{"compound": "SnCdTe2", "space_group": "P4/mmm", "method": "GGA-PBEsol", "remark": "doubtful", "energy of mixing ΔE_mix (reference states: SnTe and CdTe, both in space group Fm-3m) [meV/atom]": -6.698}